reaction Rh(hfac)(CO)2* → Rh(hfac)(CO)* + CO* on Rh(211), hfac: hexafluoroacetylacetonate / RPBE//rev-vdW-DF2 / ETS − EIS, with the adsorbed reactant as initial state: 0.45 eV / apparent activation energy relative to the gas-phase reactant: -0.91 eV
CH3CH2CH2CH2(a) → CH3CH2CH2CH(a) + H(a) on the Ru(10-15) facet / rev-vdW-DF2 (remark: this method missed its lab check) / ETS − EIS, with the adsorbed reactant as initial state: 0.47 eV
CH2C(O)CHC(CH2)O(a) → CH2C(O)CHC(CH)O(a) + H(a) on the Mo(321) facet / optB88-vdW//rev-vdW-DF2 (remark: the same calculation in rev-vdW-DF2 missed its lab check) / ETS − EIS, with the adsorbed reactant as initial state: 0.58 eV
O loss from MoO2I2* to give MoOI2* and O* on the Si-terminated (10-11) facet of hexagonal-phase MoSi2 / RPBE//rev-vdW-DF2 (remark: it probably has a faster way to split) / ETS − EIS, with the adsorbed reactant as initial state: 0.59 eV / apparent activation energy relative to the gas-phase reactant: -1.10 eV
N(CH3)2(a) → CH3NCH2(a) + H(a) on the Ir(111) facet / RPBE//rev-vdW-DF2 / ETS − EIS, with the adsorbed reactant as initial state: 0.46 eV